Calculated properties

1. LaCa2SbO6 (R-3): DFT-r2SCAN energy separation between the two highest valence bands 0.06 eV